Computed values

| Crystal | Space group | Case | Method | Theoretical band gap [eV] | measured |
|---|---|---|---|---|---|
| chalcopyrite LiGaTe₂ | - | - | HSE06 | 2.37 | band gap 2.31 eV (chalcopyrite) |
| Hf₂TiC₃ | #164 | -1.5% biaxial strain parallel to (0001) | PBE | 0.00 | - |